First-principles data

## substitutional Zr at the Sc site 0.2 Å below the Al/Sc-terminated Al₃Sc(111) surface
RPBE on rescaled rev-vdW-DF2 geometries results
remark: the same calculation in rev-vdW-DF2 missed its lab check on pure metals
substitution energy (Zr taken from solid Zr, Sc returned to solid Sc): -0.27 eV
segregation energy (from the like site 4.9 Å deep, negative if this site is favored): -0.03 eV

## gas-phase dissociative ionization e⁻ + Al(vinyl)Cl → AlCl + C2H3⁺ + 2 e⁻
B2GP-PLYP-D3(BJ)//ωB97X-D3(BJ) results
remark: not checked against measurements
thermochemical threshold energy at 0 K: 10.41 eV

## H interstitial near the interfaces of a HfO₂/SiO₂/Si(001) gate stack, 0.2 Å into the amorphous SiO2 from interface 1, the upper (001) face of Si against SiO2, bonded to 2 Si at charge +1, bonded to 1 Si at charge -1, Fermi level at the VBM of Si, against H2 molecules
DFT-HSE06 results
remark: one site in one model; not checked against measurements
formation energy (charge 0): 1.20 eV
formation energy (charge -1): 1.86 eV

## the reaction Ir(Cp)* + H* → Ir* + CpH* on Al/Ir-terminated IrAl(110)
rev-vdW-DF2 results
remark: this method missed its lab check; only an estimate, as no saddle converged
activation barrier from the separately adsorbed reactants: 2.70 eV

## hexagonal gallium mononitride, (Nᵢ–Hᵢ) defect complex, charge +1, spin 1/2, about C1 symmetry, nucleus: N with 1 H at 1.03 Å, 1 N at 1.34 Å and 2 Ga at 1.97 to 1.99 Å, part of the defect, 1.34 Å from the atom with the most spin
DFT-HSE06 results
principal ¹⁴N hyperfine value (smallest in size): -7.55 MHz
principal ¹⁴N hyperfine value (middle in size): -8.44 MHz
principal ¹⁴N hyperfine value (largest in size): 25.4 MHz
core-polarization part of the isotropic ¹⁴N hyperfine coupling: -10.2 MHz

## MoF₆/H:4H-SiC(0001), with each top-layer Si bonded to a single H, molecular adsorption, coverage 1.02 nm⁻²
RPBE-D3//r2SCAN+rVV10 results
remark: not checked against measurements; the gap nearly closes, so it's sensitive to the cell and method
adsorption energy (negative if bound): -0.26 eV

## amorphous InGaZnO4 (cooled at 270 K/ps), O atom (bonded to 3 In and 1 Ga at 1.89 to 2.35 Å), defect-free, quenched sample 1
LAK on r2SCAN geometries results
remark: such values missed their lab check; a learned potential made the glass
quadrupole coupling C_Q of ¹⁷O: 1.90 MHz

## HCO(a) → CO(a) + H(a) on the Ru(101̄1) facet
r2SCAN+rVV10//rev-vdW-DF2 results
remark: not checked against measurements
reaction energy (each species adsorbed separately): -0.71 eV

## non-crystalline In–Ga–Zn oxide with [In]:[Ga]:[Zn] = 5:1:3, O atom (bonded to 2 In, 1 Ga and 1 Zn; 2.96 Å from the defect) at an O vacancy (charge 0; the missing O was bonded to 1 Ga and 2 Zn; nearest metals Ga at 1.6 Å, Zn at 1.7 Å, Zn at 1.7 Å, Zn at 3.0 Å and Zn at 3.2 Å)
LAK on r2SCAN geometries results
remark: such values missed their lab check; a learned potential made the glass
quadrupole coupling C_Q of ¹⁷O: 1.71 MHz

## Co(0001) with Ru in a quarter of its top layer
RPBE results
remark: the added element's arrangement is assumed
work function: 4.86 eV

## a-Si₃N₄ surface bearing 4.3 NH₂ groups and 4.3 NH groups per nm², reaction [C2H3O2]* + HfCl4 → Cl* + [C2H3O2]HfCl3 at a full inhibitor layer of acetic acid (bound by AcOH + NH2* → C2H3O2* + NH3; 4.3 per nm²), 1.16 nm² periodic slab model
r2SCAN+rVV10 results
remark: not checked against measurements; its edge-sharing tetrahedra may be unusually reactive; one patch of a glass that a learned potential made; the slab has a lower form
transition-state energy (relative to the separated reactants): 1.01 eV
activation barrier (from the adsorbed state): 2.82 eV
reaction energy (from the separated reactants to the adsorbed products): -0.55 eV
reaction energy (from the separated reactants to the separated products): 0.19 eV

## pristine TiN (100) facet, C atom (bonded to O and 2 C, and to Ti of the surface) of intact adsorbed acetone, surface concentration Γ = 0.86 nm⁻²
r2SCAN on r2SCAN+rVV10 geometries results
Bader charge of C (ground state): 0.23 e
Bader charge of C (with the core hole, counting its charge): -0.58 e
adsorbate's gain of Bader electrons with the core hole (which overstates the charge transfer): 0.60